{"formula": "AlMoTaTi", "sg": "F-43m", "xc": "r²SCAN", "average volume per atom [Å^3/atom]": 16.3}
{"formula": "TiHf₂Te₆", "sg": "P-3m1", "xc": "r2SCAN+D3(BJ)", "average volume per atom [Å^3/atom]": 29.4}
{"formula": "PtZrHfN", "sg": "P-6m2", "xc": "PBEsol", "average volume per atom [Å^3/atom]": 15.2}
{"formula": "Sc₂TeSe", "sg": "P-6m2", "xc": "LDA", "average volume per atom [Å^3/atom]": 21.4}
{"formula": "spinel Ga₂ZnO₄", "xc": "r²SCAN", "average volume per atom [Å^3/atom]": 10.3}
{"formula": "AlRuMg₂", "sg": "P6₃/mmc", "xc": "r²SCAN", "average volume per atom [Å^3/atom]": 17.5}
{"formula": "BeCdGe2Bi4", "sg": "I-4", "xc": "PBEsol", "average volume per atom [Å^3/atom]": 30.8}
{"formula": "Mn2CSb", "sg": "P63/mmc", "xc": "SevenNet-0 (machine-learned potential)", "remark": "doubtful: it relaxed to a cell whose proportions differ from the given one's by over 8%", "average volume per atom [Å^3/atom]": 12.1}
{"formula": "AlVO4", "sg": "C2/m", "xc": "r2SCAN+rVV10", "average volume per atom [Å^3/atom]": 10.5}
{"formula": "GaIn₅P₄Sb₂", "sg": "C222", "case": "+1% uniaxial deformation along [010]", "xc": "HSE06", "average volume per atom [Å^3/atom]": 27.6}
{"formula": "SnZn₂SiAs₄", "sg": "I-42m", "case": "P = 1.5 GPa", "xc": "HISS", "average volume per atom [Å^3/atom]": 22.6}
{"formula": "ZnMg₃Te₄", "sg": "Pmm2", "xc": "PBEsol", "average volume per atom [Å^3/atom]": 31.9}